{"compound": "α-SiO2 (cristobalite) (101) functionalized with 4.9 NH2 groups per nm²", "system": "etch step (*O)SiF3 + HF(g) + H2O(g) → *OH + H2O(g) + SiF4(g) (HF breaking the last Si-O back bond, with H2O as the proton's relay; once the site has reacted with 2 HF), periodic slab with a lateral area of 1.63 nm²", "method": "HSE06-D3(BJ)//r²SCAN+rVV10", "remark": "not checked against measurements; a proton is already shared or passed in the adsorbed state; the surface is metastable, as it has a lower form", "co-adsorption energy of both molecules before reaction (negative if bound) [eV]": -1.19}
{"compound": "amorphous Si3N4 with 4.3 NH2 and 4.3 NH per nm²", "system": "etch step (*N)SiF3 + HF(g) + HF(g) → *NH + HF(g) + SiF4(g) (HF breaking the last Si-N back bond, with a second HF as the proton's relay; once the site has reacted with 2 HF), initial bond lengths at one Si site: Si–F 1.58, 1.58, 1.58 Å, Si–N 1.67 Å, cell area 1.16 nm²", "method": "RPBE//r²SCAN+rVV10", "remark": "not checked against measurements; a proton is already shared or passed in the adsorbed state; one patch of a glass that a learned potential made; one site of one small amorphous model; the surface is metastable, as it has a lower form", "co-adsorption energy of both molecules before reaction (negative if bound) [eV]": -0.97}